First-principles data

Crystal & Symmetry & Case & Functional & Result \\
\hline
hexagonal Ti$_3$Al & P6$_3$/mmc & -0.75% biaxial strain in the (0001) plane & DFT (PBEsol) & E(ε) − E(0) 1.601 meV atom⁻¹; average in-plane stress (σ$_{xx}$ + σ$_{yy}$)/2 (tensile > 0) -1.851 GPa \\
rock salt SnSe & Fm$\bar{3}$m & +1.5% biaxial strain in the (001) plane, other dimensions held & rev-vdW-DF2 & E(ε) − E(0) 5.103 meV atom⁻¹; average in-plane stress (σ$_{xx}$ + σ$_{yy}$)/2 (tensile > 0) 1.952 GPa \\
trigonal ordered GaTe$_{0.25}$Se$_{0.75}$ & P3m1 & +2.4% biaxial strain in the (0001) plane & PBE+D3(BJ) & E(ε) − E(0) 8.764 meV atom⁻¹; average in-plane stress (σ$_{xx}$ + σ$_{yy}$)/2 (tensile > 0) 2.113 GPa \\
rhombohedral YSc$_4$In$_2$N$_7$ & R3m & -3% biaxial strain in the (11-20) plane, other dimensions held & PET-OMAD-S (machine-learned potential) & E(ε) − E(0) 33.06 meV atom⁻¹; average in-plane stress (σ$_{xx}$ + σ$_{yy}$)/2 (tensile > 0) -15.68 GPa \\
KSc3VP4 & P-43m & +2.4% biaxial strain in the (001) plane, other dimensions held & PET-OMat-S (machine-learned potential) & E(ε) − E(0) 9.665 meV atom⁻¹; average in-plane stress (σ$_{xx}$ + σ$_{yy}$)/2 (tensile > 0) 2.246 GPa \\
stannite Ag$_2$ZnSnS$_4$ & - & +2.4% biaxial strain in the (100) plane & DFT (PBEsol) & E(ε) − E(0) 4.017 meV atom⁻¹; average in-plane stress (σ$_{xx}$ + σ$_{yy}$)/2 (tensile > 0) 1.216 GPa \\
monoclinic SbGaNP & Pm & +1.5% uniaxial strain along [001], other dimensions held & MACE-MPA-0 (machine-learned potential) & E(ε) − E(0) 0.854 meV atom⁻¹; σ$_{uniaxial}$ (tensile > 0) 0.959 GPa \\
orthorhombic MgW & Cmmm & -1.5% biaxial strain in the (001) plane & PET-OMAD-S (machine-learned potential) & E(ε) − E(0) 10.56 meV atom⁻¹; average in-plane stress (σ$_{xx}$ + σ$_{yy}$)/2 (tensile > 0) -6.945 GPa \\
Cd3F2Br2Cl2 & Fmmm & +1% uniaxial strain along [010] & PET-OMAD-S+D3(BJ) (machine-learned potential) & E(ε) − E(0) 0.382 meV atom⁻¹; σ$_{uniaxial}$ (tensile > 0) 0.444 GPa \\
monoclinic Ta$_2$TiVC$_4$ & P2/m & +1% biaxial strain in the (010) plane & PET-OMAD-S (machine-learned potential) & E(ε) − E(0) 3.378 meV atom⁻¹; average in-plane stress (σ$_{xx}$ + σ$_{yy}$)/2 (tensile > 0) 5.319 GPa \\
β-PbF$_2$ & - & +2.4% biaxial strain in the (001) plane, other dimensions held & DFT (PBEsol) & E(ε) − E(0) 9.125 meV atom⁻¹; average in-plane stress (σ$_{xx}$ + σ$_{yy}$)/2 (tensile > 0) 3.976 GPa \\
Al3Fe & Pm-3m & -2.4% biaxial strain in the (110) plane & PET-OMAD-S (machine-learned potential) & E(ε) − E(0) 12.35 meV atom⁻¹; average in-plane stress (σ$_{xx}$ + σ$_{yy}$)/2 (tensile > 0) -6.256 GPa \\